crystal, space group, system, functional, remark, result
"a-SiO₂ (normal density, bond-switching model)", -, "one He atom, lowest-energy site in one cell, centered 3.1 Å from the nearest atom of the pristine glass, shortest contact He–O 3.11 Å", rev-vdW-DF2 on r2SCAN+rVV10 geometries, not checked against measurements; the glass is a bond-switching model, "ΔE_sol (free gas → dissolved state, negative if exothermic) -0.06 eV"
vapor-phase conversion of RuF₅ and Si₂H₆ into RuHF₄ and SiH₃SiH₂F by exchange of ligands, -, -, CCSD(T)//ωB97X-D3(BJ), not checked against measurements, enthalpy of reaction at 298 K -217.2 kJ mol⁻¹
CaAuAl, Pnma, "r2SCAN structure, axes b < a < c", PBEsol, -, ballistic conductance per unit area across the (111) plane 0.399 ×10¹⁵ S/m²
bare TiN(100), -, "inhibitor layer of hexanethiol (bound by HexSH → C6H13S* + ½ H2), 1.78 nm² cell, 0.6 molecules per nm²", r2SCAN+rVV10, -, "mean d(S-Ti) of the bonds to the surface 2.67 Å; mean Bader charge of the largest adsorbed fragment of a molecule -0.66 e; supercell dipole moment change from the uninhibited surface, positive when the positive end points to the vacuum -0.15 e Å"
SiCl₄ adsorbed on the (0001) face of β-Si₃N₄ carrying 6.0 × 10¹⁴ cm⁻² OH and 6.0 × 10¹⁴ cm⁻² NH, -, "undissociated, 0.67 molecules/nm²", rev-vdW-DF2//r2SCAN+rVV10, "not checked against measurements; the surface is metastable, as it has a lower form", ΔE_ads (negative means binding) -0.34 eV
θ-CuAl₂, -, point defect Ta_Al, PBEsol, not checked against measurements, "V_rel -0.1 Å^3; strain derivative of the formation energy under tensile biaxial strain in the (001) plane 1 meV/%; dE_f/dε (uniaxial stress ∥ [100], tensile ε > 0) 0 meV/%"
gaseous HCOOMe⁺, -, "doublet, cation of: methyl formate", ωB97X-D3(BJ), -, maximum Hirshfeld spin population on a single O atom 0.85; Hirshfeld spin population on the CH group 0.10
a-HfO₂ (6.7 OH/nm²), -, "reaction O-H* + HfCp(NMe2)3 → O-Hf(C5H5)(NMe2)2* + HNMe2 (HfCp(NMe2)3 = (cyclopentadienyl)tris(dimethylamido)hafnium), 1.19 nm² slab cell, gas phase at 10 Pa", transition-state theory on HSE06-D3(BJ)//r2SCAN+rVV10, r2SCAN+rVV10 missed its lab check on sticking probabilities; a lower path may exist; includes a rearrangement of the surface; one patch of a glass that a learned potential made, "lg(r_net / s⁻¹) per site, competing pathways excluded, T = 150 °C 4.1; lg(r_net / s⁻¹) per site, competing pathways excluded, T = 250 °C 4.1; lg(r_net / s⁻¹) per site, competing pathways excluded, T = 350 °C 4.0; lg(r_net / s⁻¹) per site, competing pathways excluded, T = 450 °C 3.9"